{"compound": "cesium pentafluorotellurate(IV) (CsTeF5)", "space_group": "Pnma", "system": "mobile electrons", "method": "r2SCAN + spin-orbit coupling", "Seebeck coefficient (1e+18 cm⁻³ doping, 600 K) [μV K⁻¹]": -600, "Seebeck coefficient (1e+19 cm⁻³ doping, 600 K) [μV K⁻¹]": -402, "Seebeck coefficient (1e+20 cm⁻³ doping, 600 K) [μV K⁻¹]": -213, "Seebeck coefficient (1e+21 cm⁻³ doping, 600 K) [μV K⁻¹]": -62}
{"compound": "PbB2O3F2", "space_group": "P31m", "system": "mobile electrons", "method": "HSE06 + spin-orbit coupling", "Seebeck coefficient (1e+18 cm⁻³ doping, 600 K) [μV K⁻¹]": -763, "Seebeck coefficient (1e+19 cm⁻³ doping, 600 K) [μV K⁻¹]": -565, "Seebeck coefficient (1e+20 cm⁻³ doping, 600 K) [μV K⁻¹]": -368, "Seebeck coefficient (1e+21 cm⁻³ doping, 600 K) [μV K⁻¹]": -181}